Computed values

r2SCAN+rVV10 gives Sn4SiGe5 (Cm) an enthalpy of formation of 0.06 eV per atom.
PET-OMAD-S (machine-learned potential) gives ordered Cs0.5Rb0.5MgSb (#99) an enthalpy of formation of -0.60 eV per atom.
PBEsol predicts that Ag2ZnGa (#119) has an enthalpy of formation of -0.03 eV per atom.
PBEsol gives Zr2Co2NiIr (#12) an enthalpy of formation of -0.51 eV per atom.
BLYP gives LaAuCo2 (#160) (remark: doubtful: it includes the strain energy of another functional's geometry) an enthalpy of formation of -0.22 eV per atom.
r2SCAN+D3(BJ) predicts that ordered Rb0.5Cs0.5HgAs (#164) (remark: doubtful: it includes the strain energy of another functional's geometry) has an enthalpy of formation of -0.45 eV per atom.
LDA gives Al4N3P (#121) (remark: doubtful: it includes the strain energy of another functional's geometry) an enthalpy of formation of -1.36 eV per atom.
HSE06 gives InAsSnS (#160) (remark: doubtful: it includes the strain energy of another functional's geometry) an enthalpy of formation of -0.22 eV per atom.
rev-vdW-DF2 predicts that ZrTeS4 (#10) has an enthalpy of formation of -0.86 eV per atom.
r2SCAN gives SrCaPt3Zn (#160) an enthalpy of formation of -0.92 eV per atom.
rSCAN predicts that Rh2ZnGe (#225) has an enthalpy of formation of -0.52 eV per atom.
HSE06 predicts that ZnAlBTe4 (#82) has an enthalpy of formation of -0.27 eV per atom.